DFT results

Crystal  Space group  Case  Method  Remark  Result  experiment
Mg2CdZn3S6  P3m1  -  HLE17  -  theoretical band gap E_g 3.01 eV  -
Si5CGe4  R3m, no. 160  -  r2SCAN+SOC  doubtful: it includes the strain energy of another functional's geometry  heat of formation 0.23 eV atom⁻¹  -
Cu2SbAsS8  C2, no. 5  -  r2SCAN+D3(BJ)-ATM+SOC  -  theoretical band gap E_g 0.96 eV  -
epsilon-Au3In  -  -  PET-MAD-S 1.6 (machine-learned potential)  without LO-TO splitting  highest Γ-point phonon frequency 140 cm⁻¹  -
RbK2YI6  R-3, no. 148  -  r2SCAN  -  theoretical band gap E_g 3.94 eV  -
TaNi6Tl  P4/mmm, no. 123  -  BEEF-vdW  -  heat of formation -0.10 eV atom⁻¹  -
La2AlCd  P4/mmm, no. 123  -  PBEsol+SOC  -  theoretical band gap E_g 0.00 eV  -
ordered Hf0.5Zr0.5ScGa2Sb2  I4mm, no. 107  -  r2SCAN  -  average volume per atom 21.8 Å³/atom  -
Sc3AgIr2  P-3m1  -  PBEsol  -  mass density 10.15 g/cc; mean NN distance 2.791 Å; unit-cell edge length a 4.580 Å; c-axis length 5.648 Å; avg. distance from Ir to its 8 NNs 2.804 Å; avg. distance from Ag to its 8 NNs 2.828 Å  -
CaTiTeO6  P312  -  r2SCAN  -  effective mass of electrons 0.86 mₑ  -
SrNiSi3  Fmm2, no. 42  -  r2SCAN  -  unit-cell edge length a 5.907 Å; lattice parameter b 5.900 Å; c-axis length 9.770 Å; mass density 4.498 g/cc; mean NN distance 2.490 Å; avg. distance from Ni to its 5 NNs 2.335 Å  -
TeSe2  C2, no. 5  -0.8% strain applied along the [010] axis  HSE06+D3  -  unit-cell edge length a 8.050 Å; lattice parameter b 4.342 Å; c-axis length 5.211 Å; mass density 5.209 g/cc; mean NN distance 2.441 Å; shortest Se nearest-neighbour distance 2.380 Å  -
Ti5Ru3  P4/mmm, no. 123  -  PBEsol+DMFT  -  maximum PM-phase persistent d-shell moment 0.094 μ_B; max. instantaneous d moment 1.621 μ_B; quasiparticle mass renormalization 1.139  -
TaNb2Au6Ga3  Cmmm  -  PBEsol  -  average volume per atom 16.8 Å³/atom  -
NbTa2MoB4  Amm2, no. 38  -  PET-MAD-S 1.6 (machine-learned potential)  -  lowest zone-center optical phonon frequency (negative if imaginary) 149.7 cm⁻¹  -
ordered Cd0.2Zn0.8S0.6Se0.4  R3m, no. 160  -  r2SCAN  -  lowest zone-center optical phonon frequency (negative if imaginary) 32.41 cm⁻¹; lattice thermal conductivity κ_⊥ (normal to c) at room temperature 7.437 W/(m K)  -
SnGeSSe  R3m  at 0.5 GPa  r2SCAN  -  average volume per atom 24.2 Å³/atom  -
ordered WGe0.2Si0.8  P4/mmm, no. 123  -  PBEsol  -  average volume per atom 14.1 Å³/atom  -
Ti4RuCu  P4/mmm, no. 123  -  PBEsol  -  average volume per atom 14.9 Å³/atom  -
Pt2CoNi  C2/m  -  MS0  -  magnetization M 0.82 Bohr magnetons per atom  -
TiSn  P63/mmc  -  HSE06  -  theoretical band gap E_g 0.00 eV  -
MgZrGa2  P4/mmm, no. 123  -  r2SCAN  -  incompressibility 93 GPa  -
Ag4Au2TaNbS8  P-4m2  -2% biaxial strain in the (001) plane  HSE06  -  perpendicular strain ε_⊥ along the (001) normal 0.656 %  -
KAgH3  I4/mmm, no. 139  -  PET-MAD-S 1.6 (machine-learned potential)  -  heat of formation -0.01 eV atom⁻¹  -
zinc-blende GaAs  F-43m  +1% biaxial strain in the (110) plane  PBEsol+D3  -  theoretical band gap E_g 0.36 eV  unstrained GaAs (cubic, F-43m): band gap 1.42 eV (direct)
YPdAl5  P4/mmm, no. 123  -  MACE-MPA-0 (machine-learned potential)  -  heat of formation -0.53 eV atom⁻¹  -
Pd2Cd3  P-3m1, no. 164  -  HSE06  -  theoretical band gap E_g 0.00 eV  -
K2ScF5  P4/mmm, no. 123  -  PBEsol  -  heat of formation -3.38 eV atom⁻¹  -
AlSb2O4Br  P4/mmm  -  HSE06  -  strong-absorption onset (α = 10 μm⁻¹) 3.934 eV; reflectance R at λ = 589 nm 16.92 %; refractive index n (λ = 589 nm) 2.398; optical constant k at λ = 589 nm 0.000; refractive index n (λ = 193 nm) 2.730; optical constant k at λ = 193 nm 1.891  -
Cu3Sn  Pm-3m  -  PET-OMat-S (machine-learned potential)  -  maximum zone-centre vibrational frequency of the computational cell 202.5 cm⁻¹  -
AuInSn  P2/m  -  r2SCAN+SOC  -  average volume per atom 23.1 Å³/atom  -
InGa2Al2As5  Imm2  -  PBEsol  -  hole effective mass m_h* harmonically averaged over directions 0.131 mₑ; G_Hill 37.58 GPa; Hill-averaged Young's modulus 95.04 GPa; ν_VRH 0.264; Vickers hardness predicted by an empirical model 5.675 GPa  -